{"formula": "Mg2ZnN2", "sg": "R-3m", "case": "temperature: 300, grain: 20", "xc": "Boltzmann equation in PET-MAD, on a structure that the potential relaxed and DFT didn't", "direction-averaged κ_L for 20 nm grains at 300 K from the phonon BTE with an MLIP [W/m-K]": 9.36}
{"formula": "Al2CrMoO6", "sg": "P-3m1", "case": "temperature: 300, grain: 20", "xc": "Boltzmann equation in PET-OMat, on a structure that the potential relaxed and DFT didn't", "direction-averaged κ_L for 20 nm grains at 300 K from the phonon BTE with an MLIP [W/m-K]": 11.18}
{"formula": "BeSi2S", "sg": "R3m", "case": "temperature: 300, grain: 20", "xc": "Boltzmann equation in PET-MAD, on a structure that the potential relaxed and DFT didn't", "direction-averaged κ_L for 20 nm grains at 300 K from the phonon BTE with an MLIP [W/m-K]": 9.11}
{"formula": "ZnS (zinc(II) sulfide)", "sg": "F-43m", "case": "temperature: 300, grain: 20", "xc": "Boltzmann equation in PET-MAD, on a structure that the potential relaxed and DFT didn't", "direction-averaged κ_L for 20 nm grains at 300 K from the phonon BTE with an MLIP [W/m-K]": 4.66}